Computed values

K2ZrGe2O7 [#15] | DFT-r2SCAN | depth of the self-trapped electron's level 2.96 eV | electron self-trapping energy 0.70 eV